With r2SCAN+rVV10, we obtain for the reaction SiH3* → SiH2* + H* (decomposition of an adsorbed fragment; the group's H moves to a surface Si atom that is bonded to its site) at the two atoms of one dimer (Si-SiH3 and bare Si) on 3C-SiC(001)-2×1, otherwise covered with H (1.52 nm² surface cell) a length of the new H-Si bond in the product of 1.49 Å.